Computed values

| crystal | case | method | result |
|---|---|---|---|
| Hf in place of one Si atom in the top plane of the Si-terminated MnP-type RhSi(011) surface | crystal axes b, a, c in order of increasing length | rev-vdW-DF2 | vertical offset of Hf above the highest atoms of the clean substrate 0.55 Å; off-site relaxation distance of hafnium 0.55 Å; Hf–Rh NN distance 2.58 Å; Hf–Si NN distance 2.83 Å; QTAIM charge of Hf 1.32 e; greatest distance moved by a host atom 0.15 Å |
| Hf in place of one Ta atom 2.2 Å below the Ta(110) surface | - | rev-vdW-DF2 | vertical offset of Hf above the highest atoms of the clean substrate -2.22 Å; off-site relaxation distance of hafnium 0.03 Å; Hf–Ta NN distance 2.86 Å; QTAIM charge of Hf 0.84 e; greatest distance moved by a host atom 0.10 Å |
| substitutional Hf atom in the top layer of Al(111) | - | rev-vdW-DF2 | vertical offset of Hf above the highest atoms of the clean substrate -0.04 Å; off-site relaxation distance of hafnium 0.04 Å; Hf–Al NN distance 2.85 Å; QTAIM charge of Hf 0.62 e; greatest distance moved by a host atom 0.05 Å |